With r²SCAN+rVV10, we obtain for Sn4PTe2Se (P2/m) an Im ε_inter at ħω = 3 eV of 16 and an Im ε_inter at ħω = 5 eV of 3.6. Calculations on Cr1 V2 W1 (F-43m, no. 216) with DFT (r2SCAN) yield an Im ε_inter at ħω = 0.5 eV of 54, an Im ε_inter at ħω = 0.75 eV of 24, an Im ε_inter at ħω = 1 eV of 28, an Im ε_inter at ħω = 1.25 eV of 26, an Im ε_inter at ħω = 1.5 eV of 25 and an Im ε_inter at ħω = 2 eV of 30. Calculations on Ag2 Pa1 Se6 Tl3 (C2/m, no. 12) with r²SCAN+rVV10 yield an Im ε_inter at ħω = 0.5 eV of 17, an Im ε_inter at ħω = 0.75 eV of 13, an Im ε_inter at ħω = 1 eV of 9.4, an Im ε_inter at ħω = 1.25 eV of 7.0, an Im ε_inter at ħω = 1.5 eV of 6.7 and an Im ε_inter at ħω = 2 eV of 9.5. Calculations on In1 Ir1 Zr2 (P4/mmm, no. 123) with DFT (r2SCAN) yield an Im ε_inter at ħω = 3 eV of 16 and an Im ε_inter at ħω = 5 eV of 15. Calculations on Ag2 Ba1 Mg1 (R-3m, no. 166) with DFT (r2SCAN) yield an Im ε_inter at ħω = 3 eV of 5.5 and an Im ε_inter at ħω = 5 eV of 3.1. Calculations on Au1 Cu4 Th1 (F-43m, no. 216) with DFT (r2SCAN) yield an Im ε_inter at ħω = 0.5 eV of 24, an Im ε_inter at ħω = 0.75 eV of 28, an Im ε_inter at ħω = 1 eV of 18, an Im ε_inter at ħω = 1.25 eV of 8.7, an Im ε_inter at ħω = 1.5 eV of 26 and an Im ε_inter at ħω = 2 eV of 34. Calculations on BaYSn2 (P4/mmm) with DFT (r2SCAN) yield an Im ε_inter at ħω = 0.5 eV of 41, an Im ε_inter at ħω = 0.75 eV of 26, an Im ε_inter at ħω = 1 eV of 18, an Im ε_inter at ħω = 1.25 eV of 14, an Im ε_inter at ħω = 1.5 eV of 12 and an Im ε_inter at ħω = 2 eV of 18. With DFT (r2SCAN), we obtain for Ga8 Ni3 Rh2 (Cmmm, no. 65) an Im ε_inter at ħω = 0.5 eV of 106, an Im ε_inter at ħω = 0.75 eV of 62, an Im ε_inter at ħω = 1 eV of 36, an Im ε_inter at ħω = 1.25 eV of 26, an Im ε_inter at ħω = 1.5 eV of 15 and an Im ε_inter at ħω = 2 eV of 10. Calculations on Au2 C1 N1 Ta4 (P-3m1, no. 164) with DFT (r2SCAN) yield an Im ε_inter at ħω = 0.5 eV of 56, an Im ε_inter at ħω = 0.75 eV of 29, an Im ε_inter at ħω = 1 eV of 20, an Im ε_inter at ħω = 1.25 eV of 22, an Im ε_inter at ħω = 1.5 eV of 25 and an Im ε_inter at ħω = 2 eV of 22. With DFT (r2SCAN), we obtain for Pd5 Sb3 Sr1 (Cmcm, no. 63) an Im ε_inter at ħω = 0.5 eV of 64, an Im ε_inter at ħω = 0.75 eV of 49, an Im ε_inter at ħω = 1 eV of 40, an Im ε_inter at ħω = 1.25 eV of 29, an Im ε_inter at ħω = 1.5 eV of 22 and an Im ε_inter at ħω = 2 eV of 13. Calculations on Ag1 Lu2 Os1 (Fm-3m, no. 225) with DFT (r2SCAN) yield an Im ε_inter at ħω = 3 eV of 13 and an Im ε_inter at ħω = 5 eV of 8.4. Calculations on Mg2CuIn2 (Ibam) with DFT (r2SCAN) yield an Im ε_inter at ħω = 3 eV of 5.7 and an Im ε_inter at ħω = 5 eV of 2.0. Calculations on Ho1 Tc2 (P63/mmc, no. 194) with DFT (r2SCAN) yield an Im ε_inter at ħω = 0.5 eV of 100, an Im ε_inter at ħω = 0.75 eV of 85, an Im ε_inter at ħω = 1 eV of 67, an Im ε_inter at ħω = 1.25 eV of 49, an Im ε_inter at ħω = 1.5 eV of 43 and an Im ε_inter at ħω = 2 eV of 29. With DFT (r2SCAN), we obtain for Sc3SnSe2 (Immm) an Im ε_inter at ħω = 3 eV of 11 and an Im ε_inter at ħω = 5 eV of 6.9. Calculations on Be4 Pt5 Zn1 (P4/mmm, no. 123) with DFT (r2SCAN) yield an Im ε_inter at ħω = 0.5 eV of 21, an Im ε_inter at ħω = 0.75 eV of 18, an Im ε_inter at ħω = 1 eV of 23, an Im ε_inter at ħω = 1.25 eV of 22, an Im ε_inter at ħω = 1.5 eV of 21 and an Im ε_inter at ħω = 2 eV of 16. Calculations on WRu4Al3 (I4/mmm) with DFT (r2SCAN) yield an Im ε_inter at ħω = 3 eV of 26 and an Im ε_inter at ħω = 5 eV of 10.